Task: estimate the HSE06 result for BaGd2CrO5 (Immm).
Answer: max. abs. magnetic moment per Gd atom (within atomic spheres) 6.93 Bohr magnetons and max. abs. magnetic moment per Cr atom (within atomic spheres) 2.30 Bohr magnetons

Task: estimate the r2SCAN result for Al5Mg7Ca (Imm2).
Answer: ρλ figure of merit along the worst transport axis 19.6 ×10⁻¹⁶ Ω m²

Q: What does r²SCAN+rVV10 give for C13H10N2O2 (P-1)?
A: The hole effective mass at 2° from the b axis is 1.2 m_0 and the hole mass parallel to the c-axis is 20 m_0.

Task: estimate the r2SCAN result for Pd9InGa2 (P4/mmm).
Answer: E_f -0.45 eV per atom

Task: estimate the r2SCAN result for MoNbZr2C4 (R3m) (remark: metallic, and in good metals electrons carry most of the heat).
Answer: B/G 1.47, compressional wave velocity 8.48 km/s, shear wave velocity 5.07 km/s, average sound speed v_avg 5.61 km/s, Debye temperature 732 K and κ_min 2.0 W/(m K)

Task: estimate the r²SCAN+U+rVV10 result for ZrMnBr6 (P-31c).
Answer: E_above_hull 0.0 meV atom⁻¹ and ρ_calc 4.33 g/cm^3

Task: estimate the r2SCAN result for Ag13Zn3 (Amm2).
Answer: E_f -0.01 eV per atom

Q: What does r2SCAN give for Zn3PtRh2 (P4/mmm)?
A: The Rh 4d partial density of states at the Fermi level per eV per Rh atom is 0.62, the Pt 5d partial density of states at the Fermi level per eV per Pt atom is 0.21 and the Zn 3d partial density of states at the Fermi level per eV per Zn atom is 0.015.

Q: What does r2SCAN give for AgInF4 (Cmmm)?
A: The average partial charge on silver by Bader partitioning is 0.83 e, the average partial charge on indium by Bader partitioning is 2.18 e and the average partial charge on fluorine by Bader partitioning is -0.75 e.

Task: estimate the r2SCAN result for AgRh3La2As4 (P-4m2).
Answer: average volume per atom 19.3 Å3/atom

Task: estimate the r2SCAN result for Y2FeRh4B4 (Fmmm).
Answer: spectral reflectance R(λ) at 450 nm 49 %, spectral reflectance R(λ) at 550 nm 56 %, spectral reflectance R(λ) at 633 nm 54 % and spectral reflectance R(λ) at 650 nm 54 %

Task: estimate the r²SCAN+rVV10 result for Al2SrTe4 (P4/nbm).
Answer: C11 42.1 GPa, C12 20.5 GPa, C13 16.2 GPa, C33 76.6 GPa, C44 19.5 GPa and C66 18.4 GPa